Simulation summary

1. pristine Co(0001), reaction Ta(NMe2)5 → Ta(NMe2)4* + NMe2* (Ta(NMe2)5 = pentakis(dimethylamido)tantalum), 0.84 nm² supercell: r²SCAN+rVV10 (remark: crowded by its periodic images) Bader charge of the reacting Co atom at the transition state 0.02 e, Bader charge of the reacting Ta atom at the transition state 2.36 e, Bader charge of the reacting N atom at the transition state -1.17 e